First-principles data

According to r2SCAN+rVV10, the reaction SiH3Me → SiH2Me* + H* (SiH3Me = methylsilane) on dimerized Ge(100)-(2×1) surface saturated with one H atom per dimer atom (1.28 nm² cell) has a newly formed Si-Ge bond length in the product of 2.39 Å and a newly formed H-Ge bond length in the product of 1.53 Å.

According to r2SCAN+rVV10, the reaction SiH3Cl(g) → SiH2Cl* + H* (dissociative adsorption) at the two atoms of one dimer (bare Ge and bare Ge) on bare Si(001)-2×1 surface (2.36 nm² cell) has a new Si-Ge bond length in the product of 2.37 Å and a new H-Ge bond length in the product of 1.54 Å.